First-principles data

Task: estimate the optB88-vdW//r²SCAN+rVV10 result for the reaction [C2H5O]* + MoO2Cl2 → Cl* + [C2H5O]MoO2Cl at a full inhibitor layer of ethanol (bound by EtOH → C2H5O* + ½ H2; 5.7 per nm²) on bare Ru(0001) surface (1.57 nm² cell) (remark: not checked against measurements).
Answer: energy of the adsorbed products relative to the separated reactants -1.13 eV and E(separated products) − E(separated reactants) -0.05 eV

Q: What does one-shot HSE06 on r²SCAN+rVV10 orbitals and geometries give for a vacuum-separated Hf0.5Zr0.5O2 (001) slab containing 6 cation planes and constructed from the non-centrosymmetric orthorhombic structure (space group Pca2_1) (polar axis c, Hf and Zr in alternate planes, with 4 H2O taken up on each face and 1 × (H⁺ taken off on the positive face and H⁺ added on the negative face) per 26 Å² cell) (remark: not checked against measurements)?
A: The surface energy γ (mean of both faces, relative to the crystal and free H2O at 0 K) is -0.72 J/m², the E_rel w.r.t. monoclinic P21/c bulk and H2O(g) at 0 K is -130.7 meV per cation and the bulk energy of the parent phase with respect to monoclinic P21/c bulk is 66.7 meV per cation.

Q: What does rev-vdW-DF2//PBE0-D3(BJ) give for the gas-phase reaction Si(CH3)3(N(CH3)2) → Si(CH3)(N(CH3)2) + C2H6 (remark: not checked against measurements)?
A: The reaction enthalpy at 298 K is 181.8 kJ/mol.

Q: What does ωB97M-V//ωB97X-D3(BJ) give for gaseous SiF2Br (name: bromodifluorosilyl radical)?
A: The AIE is 8.30 eV.

Q: What does ωB97M-V/SMD//B3LYP-D4 give for the second transition state in the aqueous cleavage of the Si-O bond of Si(OPO(OH)2)(OSiH3)2-OSiH3 (a cluster model of SiO2) by HF (3 further explicit waters, etchant at 1 mol/L, associative path; at this point: H transfer)?
A: The Wiberg bond order (WBO) of the silicon–oxygen bond to the leaving group is 0.46, the central Si atomic charge (IAO) is 1.91 e and the partial charge on the leaving oxygen from intrinsic atomic orbital analysis is -0.91 e.

Q: What does PBEsol on HSE06 geometries give for B on Ga's site next to interstitial N in wurtzite GaN (space group P63mc) (charge 0, spin 1/2, about Cs symmetry, nucleus: N with 1 N at 1.35 Å and 3 Ga at 1.94 to 2.01 Å, 1.35 Å from the atom with the most spin)?
A: The isotropic hyperfine parameter A_iso of ¹⁴N is 3.78 MHz, the ¹⁴N anisotropic hyperfine constant b (A∥ = a + 2b) is 12.0 MHz, the C_Q(¹⁴N) is -2.64 MHz and the Voronoi spin population of the atom is 0.228 electrons.

Task: estimate the PBE0-D3(BJ)//ωB97X-D3(BJ) result for gaseous BH2(NEtMe) (name: (ethylmethylamino)borane).
Answer: ionisation energy (vertical) 9.35 eV

Q: What does r²SCAN+rVV10 give for single Ca atom on freestanding pristine monolayer 1T-HfS2 (remark: this method missed its lab check)?
A: The binding energy at the most stable site, relative to the free atom (positive = bound) is 3.68 eV and the energy of the Ca atom at its global minimum site, bulk Ca as reference is -1.44 eV.

In experiments on Pt1 Si1 (Pnma), the work function is 5.4 eV (approximate mid-value of reported values).
Task: estimate the RPBE//rev-vdW-DF2 result for an orthorhombic Pt1 Si1(011) slab (space group No. 62) (outer planes as cut: Pt2/Si2/Si2/Pt2 at depths of 0.0/0.9/1.9/2.7 Å, axes: 5.7 × 3.6 × 6.0 Å) (remark: not checked against measurements).
Answer: vacuum work function 4.83 eV

Task: estimate the harmonic transition-state theory on optB88-vdW//rev-vdW-DF2 result for CHCC(C)CHCHC(ads) → CCHCHC(C)CC(ads) + H(ads) on the Ir(211) surface (remark: the same calculation in rev-vdW-DF2 missed its lab check on barriers).
Answer: log10(k_1/s⁻¹), forward step, T = 200 °C 4.5, log10(k_1/s⁻¹), forward step, T = 300 °C 6.1, log10(k_1/s⁻¹), forward step, T = 400 °C 7.2 and 300 °C reverse rate constant per site at unit coverages, log10(k/s⁻¹) 5.7

Q: What does RPBE//rev-vdW-DF2 give for CH3CHCH adsorbed on the Si-terminated (112) surface of tetragonal WSi2 (remark: the same calculation in rev-vdW-DF2 missed its lab check)?
A: The ΔE_form (ref. CH4(g) and H2(g)) is 2.70 eV.

Task: estimate the CCSD(T)//ωB97X-D3(BJ) result for the gas-phase dissociation GeH2(NHMe2) → GeH2 + HNMe2 (remark: not checked against measurements).
Answer: energy required to break the bond at T = 0 K 1.22 eV

Task: estimate the r²SCAN+rVV10 result for a 2-atom Ru cluster on bare wurtzite ZnO(10-10) (remark: this method missed its lab check; reactions weren't searched for, so a lower one may exist).
Answer: energy of the surface-bond-breaking configuration relative to the lowest-energy intact configuration -0.63 eV

Task: estimate the r²SCAN on r²SCAN+rVV10 geometries result for the reaction Ta-N + H2O → Ta-OH + H-N of one molecule with one Ta-N bond in Ta3N5 in the amorphous state (at one 2.06 Å bond picked for a low transition state, with the attacked Ta bonded to 6 N, and the leaving N to 3 Ta at angles of 103° and 119° to the bond) (remark: barely checked against measurements; a learned potential made the glass; other bonds change too; probably about 0.2 eV too low, to judge by coupled cluster on molecules; the search is unsure in glasses with a metal; includes the molecule's move from another atom, where it may react more easily; the attacked bond doesn't fully break).
Answer: activation energy E_a from the lowest-energy pre-reaction state at the bond 0.33 eV

Task: estimate the PBE0-D3(BJ)//ωB97X-D3(BJ) result for the gas-phase dissociative electron attachment e⁻ + Si(nBu)Cl3 → Si(nBu)Cl2⁻ + Cl (remark: not checked against measurements).
Answer: thermodynamic energy threshold E_thr at 0 K 2.61 eV

Q: What does transition-state theory on ωB97M-V//r²SCAN+rVV10 give for the reaction [C5H5N]* + Mo(CO)6 → [C5H5N]Mo(CO)5* + CO at a full inhibitor layer of pyridine (bound by pyridine → pyridine*; 0.9 per nm²) on amorphous Al2O3 with 7.2 OH per nm² (1.11 nm² cell, gas at 10 Pa) (remark: not checked against measurements; a product has no bond to the surface, and might desorb; from a constrained structure, not a true saddle; one patch of a glass that a learned potential made; other bonds change too; the slab has a lower form; with estimated vibrations)?
A: The base-10 logarithm of the per-site net rate in s⁻¹ at 150 °C, assuming no competing reactions is -18.0, the base-10 logarithm of the per-site net rate in s⁻¹ at 250 °C, assuming no competing reactions is -14.6 and the base-10 logarithm of the per-site net rate in s⁻¹ at 350 °C, assuming no competing reactions is -12.3.

Task: estimate the r²SCAN+rVV10 result for a single W adatom on one layer of pseudomorphic W on Ta(110) (remark: the added element's arrangement is assumed).
Answer: minimum adatom–W distance at the TS of the lowest-barrier hop 2.38 Å, elevation above the unadsorbed surface's outermost atom at the activated state of the easiest hop 1.80 Å, Bader charge at the transition state for the most favourable hop -0.18 e and absolute Hirshfeld spin moment of the adatom at the saddle point of the easiest hop 0.00 μ_B

Q: What does r²SCAN with semicore states give for an O atom (bonded to 1 In and 2 Ga at 1.81 to 2.18 Å) in amorphous indium gallium zinc oxide with an atomic ratio of In:Ga:Zn = 2:2:1 (defect-free, quenched sample 1) (remark: such values missed their lab check; a learned potential made the glass)?
A: The electric quadrupole coupling constant C_Q of the O-17 nucleus is 6.12 MHz.

Q: What does r²SCAN-D4//ωB97X-D3(BJ) give for gaseous SO2H2 (name: dihydridodioxosulfur) (remark: this method's mean absolute error is over its lab check's limit)?
A: The ionisation energy (vertical) is 11.77 eV.

Task: estimate the rev-vdW-DF2//r²SCAN+rVV10 result for MoCl5 adsorbed on a full inhibitor layer of 3-hexyne (bound by hexyne → C6H9* + ½ H2; 3.0 per nm²) on bare Pt(111) surface (1.67 nm² cell) (remark: not checked against measurements; the adsorbed precursor is ionized, so this holds only at about one per cell).
Answer: molecular adsorption energy, E(surface + molecule) − E(surface) − E(molecule) -1.38 eV

Task: estimate the HSE06 hybrid DFT result for an adsorbed Se adatom on a free-standing single puckered layer of GeSe (remark: not checked against measurements).
Answer: neutral-state formation energy with the Se chemical potential set to elemental solid Se 0.20 eV, defect formation energy in the neutral charge state, Ge-rich limit 0.56 eV and defect formation energy in the neutral charge state, Se-rich limit 0.20 eV

Q: What does B3LYP-D4/C-PCM with no outer waters give for [Fe(C2H6O7P2)(H2O)4] in aqueous solution (octahedral, quintet, ligand bound by 2 phosphoryl O, protonated at alcohol O and phosphoryl O ×2; ligand, in any protonation state: 1-hydroxyethane-1,1-diphosphonate)?
A: The highest harmonic frequency is 3836 1/cm.

Q: What does r²SCAN + T-matrix and Boltzmann transport give for a Li_i center in periclase (MgO) (charge +1, no free-carrier scattering, 1e20 defects/cm³) (remark: this method missed its lab check on dopants that give free carriers; the defect's scattering is probably a little low)?
A: The κ_L (300 K, boundary MFP 20 nm) is 16.2 W/(m·K), the κ_L (300 K, boundary MFP 100 nm) is 25.4 W/(m·K) and the κ_L (300 K, boundary MFP 1000 nm) is 34.6 W/(m·K).

Q: What does r²SCAN ΔSCF on HSE06 geometries give for an N atom (bonded to 1 H at 1.02 Å and 3 Ga at 1.96 to 1.98 Å; 1.0 Å into the Al0.25Ga0.75N from the interface at the N face (000-1) of Al0.25Ga0.75N) in a stack of Al2O3/Al0.25Ga0.75N(0001) interface (remark: atoms' shifts narrowly missed their lab check; one small model of the interface; the glass has partly ordered)?
A: The ΔE_B(N 1s) referenced to the average line position inside the Al0.25Ga0.75N is 1.04 eV.

Task: estimate the ωB97M-V//ωB97X-D3(BJ) result for the gas-phase dissociation InMe2(OtBu) → InMe(OtBu) + CH3 (remark: not checked against measurements).
Answer: energy required to break the bond at T = 0 K 2.67 eV

Q: What does transition-state theory on optB88-vdW//r²SCAN+rVV10 give for the reaction O-H* + Ru(EtCp)2 → O-Ru(EtCp)* + EtCpH (Ru(EtCp)2 = bis(ethylcyclopentadienyl)ruthenium) at a full inhibitor layer of 1,3-dimethylimidazol-2-ylidene (bound by IMe + H* → C5H9N2*; 0.7 per nm²) on amorphous SiO2 with 4.1 OH per nm² (1.45 nm² cell, gas at 10 Pa) (remark: not checked against measurements; one patch of a glass that a learned potential made; the product can fall back, so it assumes a further step that takes 1 s; the slab has a lower form; with estimated vibrations)?
A: The base-10 logarithm of the per-site net rate in s⁻¹ at 150 °C, assuming no competing reactions is -13.9, the base-10 logarithm of the per-site net rate in s⁻¹ at 250 °C, assuming no competing reactions is -13.2 and the base-10 logarithm of the per-site net rate in s⁻¹ at 350 °C, assuming no competing reactions is -10.9.

Q: What does ωB97M-V/SMD//B3LYP-D4 give for the second transition state in the aqueous cleavage of the Ti-N bond of Ti(OOH)(OH)2-NHTi(OH)3 (a cluster model of titanium nitride in peroxide) by HO2⁻ (keeping its O-O bond) (3 further explicit waters, etchant at 1 mol/L, a path on which the metal first binds the new group; at this point: 2 H transfers)?
A: The Wiberg bond order (WBO) of the titanium–nitrogen bond to the leaving group is 0.47, the central Ti atomic charge (IAO) is 1.38 e and the partial charge on the leaving nitrogen from intrinsic atomic orbital analysis is -0.95 e.

Q: What does rev-vdW-DF2 give for outward diffusive transport of H at the mixed Al–Sc termination of Al3Sc(111) (the most weakly bound atom of an adsorbed layer of 10.3 H atoms/nm² (9 per cell), with the others left on the surface, from its most stable site up to 2.15 Å deep to that on the surface) (remark: not checked against measurements; the saddle leads to a state with another adatom moved)?
A: The effective barrier for the overall process, ZPE not included is 0.46 eV, the zero-point energy correction to the barrier is -0.06 eV and the attempt frequency at 300 °C is 1.1e+13 s⁻¹.

Q: What does ωB97M-V//ωB97X-D3(BJ) give for gaseous RhClBr (name: bromochlororhodium)?
A: The Rh 4d character of the added electron's orbital in the geometry-optimised anion is 61 %, the Rh 5s character of the added electron's orbital in the geometry-optimised anion is 26 %, the Cl 3p character of the added electron's orbital in the geometry-optimised anion is 6 %, the Br 4p character of the added electron's orbital in the geometry-optimised anion is 6 % and the r_rms (added-electron orbital, anion at its optimized geometry) is 1.5 Å.

Task: estimate the PBE0-D3(BJ)//ωB97X-D3(BJ) result for the gas-phase ion-pair formation e⁻ + Mg(O2CH)2 → Mg(O2CH)⁺ + O2CH⁻ + e⁻ (remark: not checked against measurements).
Answer: thermodynamic energy threshold E_thr at 0 K 9.10 eV

Task: estimate the transition-state theory on ωB97M-V//r²SCAN+rVV10 result for H2 adsorbed on a full inhibitor layer of 3-hexyne (bound by hexyne + H* → C6H11*; 3.0 per nm²) on hydroxylated monoclinic ZrO2(-111) facet bearing 4.5 bridging OH groups per square nanometer (1.33 nm² cell, gas at 10 Pa) (remark: r2SCAN+rVV10 missed its lab check on layers' densities and losses).
Answer: log10 of the equilibrium fractional coverage of the molecular (non-dissociated) precursor state at 250 °C, ignoring its reactions -9.4

Q: What does scalar-relativistic Hartree-Fock give for an isolated system of one neutral helium atom and one neutral scandium atom (lowest electronic state found, relative to the separate atoms) (remark: not checked against measurements)?
A: The interaction energy ΔE_int at 0.25 Å is 703.2 eV, the interaction energy ΔE_int at 0.3 Å is 482.3 eV, the interaction energy ΔE_int at 0.35 Å is 338.3 eV, the interaction energy ΔE_int at 0.4 Å is 242.5 eV, the interaction energy ΔE_int at 0.45 Å is 177.8 eV and the interaction energy ΔE_int at 0.5 Å is 133.5 eV.